According to PET-OMat-S (machine-learned potential), rhombohedral Li2HfMoO6 (space group R3) (+0.8% (0001) biaxial strain) has an energy relative to the unstrained structure of 1.289 meV atom⁻¹ and a mean in-plane stress σ_∥ (positive = tensile) of 2.134 GPa.